Simulation summary

amorphous InZnO_x (In/Zn = 1/2), O atom (neighbours Zn at 1.91 Å (which has 3 O), Zn at 1.99 Å (4 O), Zn at 2.14 Å (5 O), In at 2.24 Å (4 O); 3.3 Å from the defect) at an O vacancy holding one H (charge 0; as H on metal; the missing O was bonded to 1 In and 2 Zn; nearest metals Zn at 1.8 Å, Zn at 2.0 Å, In at 2.1 Å, In at 3.2 Å and Zn at 3.3 Å) / LAK on r2SCAN geometries (remark: a learned potential made the glass; it may ionize in a larger cell; this form is never the stable one in HSE06) / integrated s spin density within the atom's PAW sphere 0.011 electrons / spin-up minus spin-down p occupancy of the atom's PAW sphere 0.044 electrons
amorphous 3:2:1 indium-gallium-zinc oxide, In atom (neighbours O at 2.08, 2.15, 2.15, 2.27 and 2.55 Å; nearest metal Zn at 3.13 Å; 2.15 Å from the defect) with the most spin in its sphere at an O vacancy (charge +1; the missing O was bonded to 2 In and 2 Ga; nearest metals In at 2.1 Å, Ga at 2.3 Å, In at 2.3 Å, Ga at 2.4 Å and In at 3.0 Å) / LAK on r2SCAN geometries (remark: a learned potential made the glass; it may ionize in a larger cell; this form is never the stable one in HSE06) / integrated s spin density within the atom's PAW sphere 0.124 electrons / spin-up minus spin-down p occupancy of the atom's PAW sphere 0.063 electrons / d contribution to the atomic spin moment inside the PAW sphere 0.001 electrons
amorphous 1:3:6 indium-gallium-zinc oxide, Ga atom (neighbours O at 1.85, 1.87 and 1.91 Å; H at 1.85 Å; nearest metal Ga at 2.72 Å; 1.8 Å from the defect) at an O vacancy holding one H (charge 0; as H on metal; the missing O was bonded to 1 Ga and 3 Zn; nearest metals Ga at 1.8 Å, Zn at 1.9 Å, Zn at 2.4 Å, Zn at 2.7 Å and Ga at 2.9 Å) / LAK on r2SCAN geometries (remark: a learned potential made the glass; it may ionize in a larger cell; this form is never the stable one in HSE06) / integrated s spin density within the atom's PAW sphere 0.052 electrons / spin-up minus spin-down p occupancy of the atom's PAW sphere 0.042 electrons / d contribution to the atomic spin moment inside the PAW sphere 0.009 electrons
amorphous GaZnO_x (Ga/Zn = 1/5), Zn atom (neighbours O at 1.89, 1.97 and 2.01 Å; nearest metal Zn at 2.58 Å; 2.1 Å from the defect) at an O vacancy (charge +1; the missing O was bonded to 4 Zn; nearest metals Zn at 1.6 Å, Zn at 2.1 Å, Zn at 2.7 Å, Zn at 2.7 Å and Ga at 3.2 Å) / HSE06 on r2SCAN geometries (remark: a learned potential made the glass; this form is never the stable one in HSE06) / integrated s spin density within the atom's PAW sphere 0.060 electrons / spin-up minus spin-down p occupancy of the atom's PAW sphere 0.066 electrons / d contribution to the atomic spin moment inside the PAW sphere 0.005 electrons
amorphous In-Ga-Zn oxide (In:Ga:Zn = 1:1:2), In atom (neighbours O at 2.03, 2.06, 2.13 and 2.14 Å; nearest metal Zn at 3.12 Å; 2.73 Å from the defect) at an O vacancy (charge +1; the missing O was bonded to 3 In and 1 Zn; nearest metals Zn at 1.9 Å, In at 2.1 Å, In at 2.4 Å, In at 2.7 Å and Zn at 3.6 Å) / HSE06 on r2SCAN geometries (remark: a learned potential made the glass; it may ionize in a larger cell; this form is never the stable one in HSE06) / integrated s spin density within the atom's PAW sphere 0.004 electrons / spin-up minus spin-down p occupancy of the atom's PAW sphere -0.001 electrons / d contribution to the atomic spin moment inside the PAW sphere 0.001 electrons
amorphous InGaO_x (In/Ga = 1/1), In atom (neighbours O at 2.08, 2.13, 2.13, 2.17 and 2.26 Å; nearest metal Ga at 3.02 Å; 2.52 Å from the defect) at an O vacancy (charge +1; the missing O was bonded to 3 In and 1 Ga; nearest metals In at 2.1 Å, In at 2.2 Å, In at 2.5 Å, Ga at 3.2 Å and Ga at 3.2 Å) / HSE06 on r2SCAN geometries (remark: a learned potential made the glass; this form is never the stable one in HSE06) / integrated s spin density within the atom's PAW sphere 0.012 electrons / spin-up minus spin-down p occupancy of the atom's PAW sphere 0.005 electrons / d contribution to the atomic spin moment inside the PAW sphere 0.004 electrons
amorphous Ga2O3, Ga atom (neighbours O at 1.86, 1.86, 1.89 and 1.90 Å; nearest metal Ga at 2.90 Å; 2.35 Å from the defect) at interstitial H (charge 0; as a hydroxyl; nearest metals Ga at 2.4 Å, Ga at 2.6 Å, Ga at 2.6 Å, Ga at 3.2 Å and Ga at 3.2 Å) / LAK on r2SCAN geometries (remark: a learned potential made the glass; this form is never the stable one in HSE06) / integrated s spin density within the atom's PAW sphere 0.002 electrons / spin-up minus spin-down p occupancy of the atom's PAW sphere -0.003 electrons / d contribution to the atomic spin moment inside the PAW sphere 0.001 electrons
amorphous In-Ga-Zn oxide (In:Ga:Zn = 1:2:1), In atom (neighbours O at 2.11, 2.15, 2.19, 2.23, 2.25 and 2.49 Å; nearest metal Ga at 3.20 Å; 4.5 Å from the defect) at an O vacancy holding one H (charge 0; as H on metal; the missing O was bonded to 1 In, 1 Ga and 1 Zn; nearest metals Ga at 1.8 Å, In at 2.1 Å, Zn at 2.5 Å, Ga at 2.9 Å and Zn at 3.1 Å) / LAK on r2SCAN geometries (remark: a learned potential made the glass; it may ionize in a larger cell; this form is never the stable one in HSE06) / integrated s spin density within the atom's PAW sphere 0.008 electrons / spin-up minus spin-down p occupancy of the atom's PAW sphere 0.003 electrons / d contribution to the atomic spin moment inside the PAW sphere 0.001 electrons
amorphous 1:3:2 indium-gallium-zinc oxide, Zn atom (neighbours O at 1.92, 1.95, 1.98 and 1.99 Å; nearest metal Ga at 2.86 Å; 4.09 Å from the defect) at an O vacancy holding one H (charge 0; as H on metal; the missing O was bonded to 3 Ga; nearest metals Ga at 1.7 Å, Ga at 2.0 Å, Ga at 2.1 Å, Ga at 3.4 Å and Ga at 3.6 Å) / HSE06 on r2SCAN geometries (remark: a learned potential made the glass; this form is never the stable one in HSE06) / integrated s spin density within the atom's PAW sphere 0.003 electrons / spin-up minus spin-down p occupancy of the atom's PAW sphere 0.003 electrons / d contribution to the atomic spin moment inside the PAW sphere 0.001 electrons
amorphous 3:1:2 indium-gallium-zinc oxide, O atom (neighbours Zn at 1.84 Å (which has 3 O), Ga at 1.86 Å (3 O), Zn at 2.13 Å (4 O); 2.45 Å from the defect) at an O vacancy (charge +1; the missing O was bonded to 1 In, 1 Ga and 2 Zn; nearest metals Ga at 1.9 Å, Zn at 2.0 Å, Zn at 2.4 Å, In at 2.6 Å and In at 3.4 Å) / DFT-r2SCAN (remark: a learned potential made the glass; this form is never the stable one in HSE06) / integrated s spin density within the atom's PAW sphere 0.005 electrons / spin-up minus spin-down p occupancy of the atom's PAW sphere 0.061 electrons
amorphous 1:1:4 indium-gallium-zinc oxide, In atom (neighbours O at 2.10, 2.11, 2.12, 2.16 and 2.20 Å; nearest metal Zn at 3.03 Å; 5.16 Å from the defect) at an O vacancy (charge +1; the missing O was bonded to 1 In, 1 Ga and 2 Zn; nearest metals Ga at 1.8 Å, Zn at 2.0 Å, In at 2.5 Å, Zn at 2.6 Å and Ga at 3.2 Å) / LAK on r2SCAN geometries (remark: a learned potential made the glass; this form is never the stable one in HSE06) / integrated s spin density within the atom's PAW sphere 0.001 electrons / spin-up minus spin-down p occupancy of the atom's PAW sphere 0.001 electrons / d contribution to the atomic spin moment inside the PAW sphere 0.001 electrons
amorphous GaZnO_x (Ga/Zn = 1/2), Zn atom (neighbours O at 1.89, 1.95 and 1.97 Å; nearest metal Ga at 2.55 Å; 5.38 Å from the defect) at an O vacancy holding one H (charge 0; as H on metal; the missing O was bonded to 2 Ga and 1 Zn; nearest metals Zn at 1.6 Å, Ga at 1.8 Å, Zn at 3.0 Å, Ga at 3.0 Å and Zn at 3.4 Å) / HSE06 on r2SCAN geometries (remark: a learned potential made the glass; this form is never the stable one in HSE06) / integrated s spin density within the atom's PAW sphere 0.046 electrons / spin-up minus spin-down p occupancy of the atom's PAW sphere 0.065 electrons / d contribution to the atomic spin moment inside the PAW sphere 0.015 electrons
amorphous GaZnO_x (Ga/Zn = 5/1), Ga atom (neighbours O at 1.82, 1.82 and 1.90 Å; H at 1.98 Å; nearest metal Ga at 2.73 Å; 1.61 Å from the defect) at an O vacancy holding one H (charge 0; as H on metal; the missing O was bonded to 3 Ga and 1 Zn; nearest metals Ga at 1.6 Å, Ga at 1.9 Å, Ga at 2.3 Å, Zn at 2.7 Å and Ga at 3.4 Å) / HSE06 on r2SCAN geometries (remark: a learned potential made the glass; this form is never the stable one in HSE06) / integrated s spin density within the atom's PAW sphere 0.027 electrons / spin-up minus spin-down p occupancy of the atom's PAW sphere 0.047 electrons / d contribution to the atomic spin moment inside the PAW sphere 0.020 electrons
amorphous InZnO_x (In/Zn = 1/1), Zn atom (neighbours O at 1.95, 1.99, 2.04 and 2.09 Å; nearest metal Zn at 2.80 Å; 2.08 Å from the defect) at an O vacancy (charge +1; the missing O was bonded to 2 In and 1 Zn; nearest metals In at 2.0 Å, Zn at 2.1 Å, In at 2.2 Å, In at 3.1 Å and In at 3.3 Å) / HSE06 on r2SCAN geometries (remark: a learned potential made the glass; it may ionize in a larger cell; this form is never the stable one in HSE06) / integrated s spin density within the atom's PAW sphere 0.004 electrons / spin-up minus spin-down p occupancy of the atom's PAW sphere 0.007 electrons / d contribution to the atomic spin moment inside the PAW sphere 0.005 electrons
a-InGaZnO4 (low density, 5.24 g/cc), Ga atom (neighbours O at 1.86, 1.88 and 1.88 Å; H at 1.57 Å; nearest metal Zn at 2.96 Å; 1.57 Å from the defect) at an O vacancy holding one H (charge 0; as H on metal; the missing O was bonded to 2 Ga and 2 Zn; nearest metals Ga at 1.7 Å, Zn at 2.5 Å, Ga at 2.9 Å, In at 3.3 Å and Zn at 3.5 Å) / DFT-r2SCAN (remark: a learned potential made the glass; this form is never the stable one in HSE06) / integrated s spin density within the atom's PAW sphere 0.003 electrons / spin-up minus spin-down p occupancy of the atom's PAW sphere 0.005 electrons / d contribution to the atomic spin moment inside the PAW sphere 0.001 electrons
amorphous 10:1:1 indium-gallium-zinc oxide, In atom (neighbours O at 2.10, 2.10, 2.10 and 2.10 Å; nearest metal Ga at 3.26 Å; 3.96 Å from the defect) at an O vacancy holding one H (charge 0; as H on metal; the missing O was bonded to 3 In; nearest metals In at 2.1 Å, In at 2.1 Å, In at 3.1 Å, In at 3.7 Å and Ga at 3.7 Å) / LAK on r2SCAN geometries (remark: a learned potential made the glass; it may ionize in a larger cell; this form is never the stable one in HSE06) / integrated s spin density within the atom's PAW sphere 0.005 electrons / spin-up minus spin-down p occupancy of the atom's PAW sphere 0.000 electrons / d contribution to the atomic spin moment inside the PAW sphere 0.000 electrons
amorphous 2:3:1 indium-gallium-zinc oxide, Ga atom (neighbours O at 1.82, 1.84 and 1.85 Å; nearest metal In at 2.96 Å; 2.19 Å from the defect) at an O vacancy holding one H (charge 0; as H on metal; the missing O was bonded to 2 In and 2 Ga; nearest metals In at 1.7 Å, Zn at 1.8 Å, Ga at 2.2 Å, Ga at 3.2 Å and Ga at 3.6 Å) / DFT-r2SCAN (remark: a learned potential made the glass; it may ionize in a larger cell; this form is never the stable one in HSE06) / integrated s spin density within the atom's PAW sphere 0.033 electrons / spin-up minus spin-down p occupancy of the atom's PAW sphere 0.052 electrons / d contribution to the atomic spin moment inside the PAW sphere 0.019 electrons
amorphous 5:1:6 indium-gallium-zinc oxide, O atom (neighbours Zn at 1.87 Å (which has 3 O), In at 2.11 Å (6 O), In at 2.17 Å (6 O); 3.08 Å from the defect) at an O vacancy (charge +1; the missing O was bonded to 1 In, 1 Ga and 1 Zn; nearest metals Zn at 1.7 Å, Ga at 1.9 Å, In at 2.7 Å, Zn at 3.3 Å and Zn at 3.3 Å) / LAK on r2SCAN geometries (remark: a learned potential made the glass; it may ionize in a larger cell; this form is never the stable one in HSE06) / integrated s spin density within the atom's PAW sphere 0.005 electrons / spin-up minus spin-down p occupancy of the atom's PAW sphere 0.052 electrons
amorphous 2:1:3 indium-gallium-zinc oxide, Zn atom (neighbours O at 1.90, 2.01, 2.01 and 2.07 Å; nearest metal Zn at 2.96 Å; 4.96 Å from the defect) at an O vacancy (charge +1; the missing O was bonded to 2 In and 2 Zn; nearest metals Zn at 2.0 Å, In at 2.1 Å, In at 2.4 Å, Zn at 2.8 Å and In at 3.4 Å) / HSE06 on r2SCAN geometries (remark: a learned potential made the glass; it may ionize in a larger cell; this form is never the stable one in HSE06) / integrated s spin density within the atom's PAW sphere 0.005 electrons / spin-up minus spin-down p occupancy of the atom's PAW sphere 0.004 electrons / d contribution to the atomic spin moment inside the PAW sphere 0.000 electrons
amorphous In-Zn oxide (In:Zn = 5:1), In atom (neighbours O at 2.05, 2.23, 2.27 and 2.30 Å; nearest metal In at 3.10 Å; 1.74 Å from the defect) with the most spin in its sphere at an O vacancy (charge +1; the missing O was bonded to 3 In and 1 Zn; nearest metals In at 1.7 Å, Zn at 2.4 Å, In at 2.7 Å, In at 2.9 Å and In at 2.9 Å) / LAK on r2SCAN geometries (remark: a learned potential made the glass; it may ionize in a larger cell; this form is never the stable one in HSE06) / integrated s spin density within the atom's PAW sphere 0.140 electrons / spin-up minus spin-down p occupancy of the atom's PAW sphere 0.058 electrons / d contribution to the atomic spin moment inside the PAW sphere -0.004 electrons
amorphous InGaO_x (In/Ga = 1/2), H atom (neighbours Ga at 1.58 Å (which has 3 O), In at 2.20 Å (5 O); nearest O at 2.69 and 2.73 Å) at an O vacancy holding one H (charge 0; as H on metal; the missing O was bonded to 2 In and 1 Ga; nearest metals Ga at 1.6 Å, In at 2.2 Å, In at 2.7 Å, Ga at 3.1 Å and Ga at 3.4 Å) / DFT-r2SCAN (remark: a learned potential made the glass; this form is never the stable one in HSE06) / integrated s spin density within the atom's PAW sphere 0.008 electrons
amorphous GaZnO_x (Ga/Zn = 2/1), Ga atom (neighbours O at 1.82, 1.86 and 1.87 Å; nearest metal Ga at 2.80 Å; 1.78 Å from the defect) at an O vacancy holding one H (charge 0; as H on metal; the missing O was bonded to 2 Ga and 1 Zn; nearest metals Ga at 1.6 Å, Ga at 1.8 Å, Zn at 2.1 Å, Ga at 3.2 Å and Ga at 3.3 Å) / LAK on r2SCAN geometries (remark: a learned potential made the glass; this form is never the stable one in HSE06) / integrated s spin density within the atom's PAW sphere 0.042 electrons / spin-up minus spin-down p occupancy of the atom's PAW sphere 0.068 electrons / d contribution to the atomic spin moment inside the PAW sphere 0.016 electrons
amorphous 2:1:1 indium-gallium-zinc oxide, O atom (neighbours Ga at 1.85 Å (which has 4 O), Ga at 1.86 Å (4 O), Zn at 1.99 Å (4 O); 2.59 Å from the defect) at an O vacancy (charge +1; the missing O was bonded to 2 In and 2 Zn; nearest metals Zn at 1.9 Å, Zn at 2.0 Å, In at 2.4 Å, In at 2.5 Å and Ga at 3.3 Å) / LAK on r2SCAN geometries (remark: a learned potential made the glass; it may ionize in a larger cell; this form is never the stable one in HSE06) / integrated s spin density within the atom's PAW sphere 0.003 electrons / spin-up minus spin-down p occupancy of the atom's PAW sphere 0.025 electrons
amorphous In-Ga-Zn oxide (In:Ga:Zn = 2:1:2), O atom (neighbours Ga at 1.88 Å (which has 4 O), Zn at 1.95 Å (3 O), Zn at 2.23 Å (4 O), In at 2.23 Å (6 O); 2.42 Å from the defect) at an O vacancy (charge +1; the missing O was bonded to 2 In and 2 Zn; nearest metals Zn at 1.8 Å, Zn at 1.9 Å, In at 2.2 Å, In at 2.6 Å and Ga at 3.3 Å) / HSE06 on r2SCAN geometries (remark: a learned potential made the glass; it may ionize in a larger cell; this form is never the stable one in HSE06) / integrated s spin density within the atom's PAW sphere 0.006 electrons / spin-up minus spin-down p occupancy of the atom's PAW sphere 0.038 electrons